DFT results

monoclinic HfO2 (P21/c), Y on Hf's site next to interstitial H, charge -1, spin 1/2, about C1 symmetry, nucleus: O with 4 Hf at 2.12 to 2.29 Å, 2.13 Å from the atom with the most spin / hybrid DFT (HSE06) (remark: this charge is never the stable one) / isotropic ¹⁷O hyperfine coupling a -2.65 MHz / axial ¹⁷O hyperfine coupling b (A∥ = a + 2b) -7.00 MHz / quadrupole coupling eQVzz/h of ¹⁷O -0.37 MHz / field-gradient asymmetry η 0.81 / net spin on the atom (in its Voronoi cell) 0.087 electrons / net p spin on the atom (in its PAW sphere) 0.020 electrons
anatase TiO$_{2}$, substitutional Ni impurity at the Ti site (Ni$_{\mathrm{Ti}}$), charge +1, spin 1/2, about Cs symmetry, nucleus: O with 1 Ni at 1.88 Å and 2 Ti at 1.96 to 1.99 Å, 2.6 Å from the atom with the most spin, mean of 2 alike / DD-PBE0 on HSE06 geometries (remark: a lower, rearranged state exists) / isotropic ¹⁷O hyperfine coupling a -7.52 MHz / axial ¹⁷O hyperfine coupling b (A∥ = a + 2b) -6.56 MHz / quadrupole coupling eQVzz/h of ¹⁷O -6.89 MHz / net spin on the atom (in its Voronoi cell) 0.031 electrons